Computed values

formula	symmetry	system	functional	remark	result
aqueous conversion of [Mn(C2H3O2)(OH)(H2O)4] (distorted octahedral, sextet, ligand bound by 1 carboxyl O) to [Mn(C2H3O2)(OH)(H2O)2] (trigonal bipyramidal, sextet, ligand bound by 2 carboxyl O)	-	balanced by liquid water; ligand, in any protonation state: acetate	LC-ωPBE-D3(BJ)/SMD//B3LYP-D4 with no outer waters	not checked against measurements	ΔG°(25 °C) -18.1 kJ/mol
amorphous In-Zn mixed oxide with a molar In-to-Zn ratio of 1:3	-	O atom (bonded to 4 Zn at 1.93 to 2.07 Å) (the higher in coupling of 2 such), defect-free, quenched sample 5	r2SCAN meta-GGA	such values missed their lab check; a learned potential made the glass	¹⁷O quadrupolar coupling constant C_Q 1.97 MHz; quadrupolar asymmetry parameter ηQ 0.86
cubic diamond (C)	-	substitutional Cl, net spin 2 μB at charge -1 and 1 μB at charge -2	HSE06 hybrid DFT	-	(−/2−) thermodynamic transition level above the valence band edge 5.23 eV; (−/2−) thermodynamic transition level below the conduction band edge 0.06 eV
the reaction HCOO* → CO2* + H* on Pt(111)	-	-	harmonic transition-state theory on RPBE//rev-vdW-DF2	-	log10(k1/s⁻¹), forward step, T = 200 °C 2.8; log10(k1/s⁻¹), forward step, T = 300 °C 4.6; log10(k1/s⁻¹), forward step, T = 400 °C 5.9; log10 of the reverse reaction rate per site in s⁻¹ at unit coverages and 300 °C -6.1
F diffusion along the coincidence interface of Mo(110) with Si-terminated 3C-SiC(111)	-	matched at 6:5 surface cells, rotated by 19.5°, SiC strained by 2.3% and 0.2%	r2SCAN meta-GGA	this method missed its lab check; an idealized interface	Ea along [1̄11], with any defect formation energy included 1.44 eV; Ea along [11̄2], with any defect formation energy included 1.78 eV; activation energy in the easiest direction minus the bulk value 0.87 eV; minimum Qgb plus segregation energy, relative to lattice diffusion -1.88 eV
amorphous-phase Zn₂SiO₄	-	reaction Zn-O + HF → Zn-F + H-O of one molecule with one Zn-O bond, at one 2.09 Å bond picked as typical, with the attacked Zn bonded to 4 O, and the leaving O to 1 Si and 3 Zn at angles of 89°, 104° and 121° to the bond, in the product	r2SCAN+rVV10	a learned potential made the glass; other bonds change too; the molecule falls apart with no barrier	d(Zn–O) between the attacked and leaving atoms 2.87 Å; r(Zn_attacked–F_molecule) 2.16 Å; distance d(F–H) between the molecule's F and the H being transferred 1.35 Å; internuclear distance r from the migrating H to the leaving-group O 1.05 Å
alpha-TeO₂	-	Er at the Te position	HSE06 hybrid DFT	a charge may not be stable; not checked against measurements	maximum stable charge state 3 e
amorphous Ga-Zn oxide (Ga:Zn = 1:1)	-	Ga atom (bonded to 5 O; 2.60 Å from the defect) at interstitial H (charge +1; as a hydroxyl; nearest metals Zn at 2.4 Å, Ga at 2.4 Å, Zn at 2.4 Å, Ga at 2.6 Å and Zn at 3.0 Å)	r2SCAN meta-GGA	such values missed their lab check; a learned potential made the glass; the sign means little, as η is near 1	⁷¹Ga NMR quadrupolar coupling parameter C_Q -12.7 MHz; quadrupolar asymmetry parameter ηQ 0.90
interstitial O near the interface of amorphous HfO2 on amorphous InGaZnO4	-	1.1 Å into the amorphous HfO2 from interface 2, bonded to 1 Hf + 1 O + 1 Zn at charge +2, bonded to 3 Hf at charge -2	HSE06 hybrid DFT	one site in one model; its depth differs with its charge	net magnetic moment (spin only) in charge state +1 1 μB; O–O bond length, the shortest bond of the O atom, in charge state +1 1.435 Å; IAO-based partial atomic charge on O at total charge +1 -0.54 e; maximum Hirshfeld spin moment on a single atom (O), charge state +1 0.81 μB
monoclinic ZrO₂	-	defect pair of N at the O position and Si at the Zr position, charge 0, spin 1/2, on the O site with 4 Zr at a mean 2.21 Å, about C1 symmetry, nucleus: O with 3 Zr at 2.05 to 2.15 Å, 3.24 Å from the atom with the most spin	DD-PBE0 on HSE06 geometries	this charge is never the stable one	isotropic hyperfine interaction with the oxygen-17 nucleus -1.98 MHz; anisotropic part b of the ¹⁷O hyperfine interaction (A∥ = a_iso + 2b) -1.83 MHz; CQ(¹⁷O) -0.66 MHz; local spin population from Voronoi analysis 0.012 electrons
amorphous In-Zn oxide (In:Zn = 1:5)	-	Zn atom (bonded to 4 O; 3.15 Å from the defect) at interstitial H (charge +1; as a hydroxyl; nearest metals Zn at 2.4 Å, Zn at 2.4 Å, Zn at 2.5 Å, Zn at 2.8 Å and Zn at 2.8 Å)	r2SCAN meta-GGA	such values missed their lab check; a learned potential made the glass	C_Q(⁶⁷Zn) -26.3 MHz; quadrupolar asymmetry parameter ηQ 0.65
an extra Br atom in amorphous Ta36Si14N50	-	mean over cells	r2SCAN on a learned potential's geometries	a learned potential made the glass; too high, as those sites weren't relaxed in DFT	median site energy of the other sites relative to the most stable site 4.40 eV
Ru(0001) with 1 ML of H in fcc sites	-	surface Ru atom (bonded to 4 H and 9 Ru, and to Si of the adsorbate; 0.3 Å above the adsorbate-free surface's top heavy atom; one of 2 alike) beside intact adsorbed SiH2(NHtBu)2, coverage 0.63 per nm²	r2SCAN on r2SCAN+rVV10 geometries	at best metastable, as a reacted form is lower	ground-state partial charge on Ru from Bader analysis 0.08 e; QTAIM charge of Ru in the presence of the core hole, including the hole's charge -0.22 e
CH₃CNCH₃* dissociating to CH₃CNCH₂* + H* on Al/Cu-terminated θ-CuAl₂(101)	-	-	harmonic transition-state theory on RPBE//rev-vdW-DF2	-	log10(k1/s⁻¹), forward step, T = 200 °C 1.1; log10(k1/s⁻¹), forward step, T = 300 °C 3.0; log10(k1/s⁻¹), forward step, T = 400 °C 4.4; log10 of the reverse reaction rate per site in s⁻¹ at unit coverages and 300 °C 8.0
N on O's site with added H near the interface of amorphous Al2O3 on amorphous InGaZnO4	-	2.7 Å into the amorphous InGaZnO4 from interface 2	TASK	one site in one model; shallow levels aren't counted; the passivant doesn't stay bonded at the defect; a nearby site is lower; a lower state of another sort isn't counted; includes a wider rearrangement of the stack; a more oxidized form may be more stable; its depth differs with its charge	thermodynamically stable charge state with EF at the valence band maximum of amorphous InGaZnO₄ 6 e
H diffusion along the fcc Ir Σ3[11̄0](111) STGB	-	-	DFT (PBEsol)	the same calculation in r2SCAN missed its lab check	energy difference between substitutional H and the most stable state of H there 0.74 eV; energy of the H interstitial relative to the lowest-energy H configuration there 0.00 eV
monoclinic HfO₂	P2₁/c	defect pair of Ti at the Hf position and Zr at the Hf position, charge -2, spin 1, about C1 symmetry, nucleus: Zr with 7 O at 1.96 to 2.31 Å, part of the defect, 3.91 Å from the atom with the most spin	r2SCAN on HSE06 geometries	hardly checked against measurements for such a metal; the isotropic part is numerically unsure by about 3 MHz; the isotropic part lacks core polarization; in a test radical the isotropic part was over 25% off the all-electron value	isotropic hyperfine parameter a for zirconium-91 2.07 MHz
As on Ga's site near the interface of Al2O3 on As-terminated In0.5Ga0.5As(001)	-	5.4 Å into the In0.5Ga0.5As from interface 2, the lower As-terminated (001) face of In0.5Ga0.5As against Al2O3, at a site bonded to 4 As	HISS	one site in one model; the same calculation in HSE06 missed its lab check	effective correlation energy U for defect charge q = +1 0.29 eV; effective correlation energy U for defect charge q = 0 0.75 eV
GaN	-	Be at the Ga position, charge -1	HSE06 (partly with r2SCAN force constants) + T-matrix	not checked against measurements; the defect's scattering is probably a little low; a charged defect's resonance can depend on the cell's size	ν_res, lowest resonant scattering frequency of phonons, sharp or broad, from phase shifts 7.9 THz
bare Cu(100) substrate	-	ordered monolayer of the sulfonic acid C10H5F17O3S (R-SO3H → RSO3* + ½ H2, R = 1H,1H,2H,2H-perfluorodecyl), 3.16 molecules per nm², 1 per cell	BEEF-vdW on rev-vdW-DF2 geometries	not checked against measurements	reaction energy per molecule relative to the uncoated surface and gas-phase molecules (negative = favorable) -1.88 eV; work function of the surface without the monolayer 4.73 eV
Ru-site Be in amorphous Ru₅₀Ti₅₀	-	mean over sites	r2SCAN meta-GGA	not checked against measurements; a learned potential made the glass	substitutional energy with respect to bulk beryllium and bulk ruthenium 0.23 eV
HfZrO₄	Pc	Hf-site vacancy, net spin 1 μB at charge -1 and 0 μB at charge -2	r2SCAN meta-GGA	the host also self-traps holes; such barriers missed their lab check, and real ones can be far lower	nonradiative hole capture barrier in the Marcus approximation, charge state -2 before capture 0.00 eV
diffusion of the Si self-interstitial along the coincidence interface of Si-terminated NiSi2(111) with Ta-terminated WC-type TaN(0001)	-	matched at 7:12 surface cells, rotated by 10.9°, TaN strained by -1% and -1%	DFT (PBEsol)	the same calculation in r2SCAN missed its lab check; an idealized interface; a path might leave an antisite behind	Em along [1̄01] 1.80 eV; Em along [12̄1] 1.80 eV
AlN	-	defect pair of Li at the Al position and Mg at the Al position, in its lowest form at each charge	DD-r2SCAN	the pair may not be bound; not checked against measurements	lowest of the three principal elastic dipole components, charge -2, Fermi level pinned to the VBM (positive = lattice dilation) -5.4 eV; intermediate principal value of the force dipole tensor (elastic dipole, positive for dilation of the crystal) in the -2 charge state, EF at the valence band top 22.6 eV; largest elastic dipole eigenvalue at charge -2, Fermi energy at the valence-band maximum (positive if the lattice expands) 22.8 eV
InGaZnO₄	P2/m	defect pair of Hf at the In position and an O interstitial, with its cations ordered, on the In site with 6 O neighbours at a mean 2.19 Å, net spin 1 μB at charge 0 and 0 μB at charge -1	HSE06 hybrid DFT	one charge is never the lowest (negative U); such values missed their lab check	E(q = 0, Req of q = -1) − E(q = 0, Req of q = 0) 1.35 eV; SHR in charge state 0, from the geometry of charge state -1 39; effective phonon frequency ħΩ for charge state 0 in the 0/-1 configuration coordinate diagram 31 meV; E(q = -1, Req of q = 0) − E(q = -1, Req of q = -1) 1.66 eV; SHR in charge state -1, from the geometry of charge state 0 51; effective phonon frequency ħΩ for charge state -1 in the 0/-1 configuration coordinate diagram 30 meV
GaAs	-	defect pair of C at the As position and a Ga-on-As antisite defect, charge -1, Cs symmetry, local vibrational mode: the 3rd highest of 3	PBEsol at r2SCAN's lattice	the structure may be metastable in r2SCAN; may depend on the cell's size and k-points	vibrational frequency in the harmonic approximation 547 1/cm
OH⁻ attack on Si(SiH₃)₃–Cl (molecular model of silicon after a halogen etch) in water with rupture of the Si–Cl bond	-	2 further explicit waters, etchant at 1 mol/L, direct path with no adduct	ωB97M-V/C-PCM//B3LYP-D4	this method missed its lab check; rough, as its top isn't a saddle	activation free energy at 25 °C (largest rise from the reactants or any earlier minimum) 33.9 kJ/mol; log₁₀(k_TST/s⁻¹) per bond (25 °C, [etchant] = 1 M) 6.9
Hf	P6₃/mmc	Cr in an interstitial position	optB86b-vdW on r2SCAN geometries	not checked against measurements	solution energy of Cr relative to bulk Cr 2.58 eV
porous OSG (SiCOH) network of composition Si₂₇C₁₈O₄₅H₅₄ with three Si atoms for every two methyl groups	-	reaction Si-CH3 + H2S → Si-SH + CH4 of one molecule with one Si-CH3 bond, lowest found in a search over such bonds	r2SCAN+rVV10	this method missed its lab check on reaction energies; the glass is a bond-switching model	final-state energy relative to the free reactant molecule and pristine glass (by-product in the gas phase, negative if exoergic) -0.74 eV
bare zinc-blende ZnS(110)	-	C atom (bonded to 3 H and C; one of 2 alike) of intact adsorbed acetylacetone (enol), coverage 0.82 per nm²	r2SCAN on r2SCAN+rVV10 geometries	-	ground-state partial charge on C from Bader analysis -0.07 e; QTAIM charge of C in the presence of the core hole, including the hole's charge -1.14 e; extra electrons in the adsorbate's Bader volumes with the core hole relative to the ground state (overestimate of charge transfer) 0.11; initial-state C 1s CLS range over like atoms (max − min) 0.21 eV
amorphous In-Ga mixed oxide with a molar In-to-Ga ratio of 1:5	-	O atom (bonded to 3 Ga; 3.24 Å from the defect) at interstitial H (charge -1; as a hydroxyl; nearest metals Ga at 2.6 Å, Ga at 2.6 Å, Ga at 2.8 Å, Ga at 2.8 Å and In at 3.0 Å)	LAK on r2SCAN geometries	such values missed their lab check; a learned potential made the glass; the structure isn't a minimum in HSE06; metals trap two of the electrons, and in HSE06 such forms are almost never as stable as charge +1; includes a lasting rearrangement of the glass; the sign means little, as η is near 1	¹⁷O quadrupolar coupling constant C_Q 3.72 MHz
hydrolytic B-O cleavage of BF₂-OSi(OH)₃ (a cluster representing borosilicate glass) by aqueous acid (H₃O⁺)	-	3 further explicit waters, etchant at 1 mol/L, associative path	PBE0-D3(BJ)/SMD//B3LYP-D4	this method missed its lab check	relative free energy of the product complex (PC) at 25 °C, with the sum of the isolated reactants set to zero 4.4 kJ/mol